Computed values

Co1 Cs1 Fe1 Te3 (space group Ama2, #40) by r2SCAN linear response, mean field -> mean-field T_N from linear-response exchange constants 1247 K
F1 N1 Si1 (space group Pca2$_1$, #29) by hybrid DFT (HSE06) -> calculated bandgap energy 7.30 eV
Cs1 F7 Fe2 (space group Pmc2$_1$, #26) by r2SCAN+U -> volume per atom 15.5 Å³/atom
As2 Li2 Sr1 (space group I4/mmm, #139) by DFT (PBE) -> ΔE$_f$ -0.85 eV/atom
Au3 Ba1 (space group P6$_3$/mmc, #194) by DFT (PBE) -> mass density 11.37 g cm⁻³, formation energy ΔE$_{cp}$ relative to the most competing phases 128 meV/atom, cohesive energy (E$_{coh}$) 3.24 eV/atom, DOS at E$_F$ 0.63 per eV per atom
PaO2 (space group Fm-3m) by DFT (PBE) -> ΔE$_f$ -3.55 eV/atom
Li1 Rh1 Si4 Y4 (space group C2/m, #12) by DFT (r2SCAN) -> ΔE$_f$ -0.87 eV/atom
Br1 Cl1 Eu2 F2 (space group P2$_1$/m, #11) by DFT (r2SCAN) (remark: the magnetic order is undecided) -> magnetic moment 2.33 Bohr magnetons per atom
ordered KBa$_{0.5}$Sr$_{0.5}$As (space group P2$_1$/m, #11) by r2SCAN+rVV10 -> ΔE$_f$ -1.00 eV/atom
cerium phosphate (CePO$_4$) (space group I-42m, #121) by r2SCAN+U (remark: the magnetic order is undecided) -> magnetic moment 0.17 Bohr magnetons per atom
high-pressure cubic palladium(II) fluoride by DFT (r2SCAN) -> ΔE$_f$ -1.41 eV/atom; vs expt.: formation enthalpy -495 kJ/mol (cubic (fluorite-type))
vanadyl sulfate (VO(SO$_4$)) (space group Cc, #9) by r2SCAN+U -> calculated bandgap energy 1.91 eV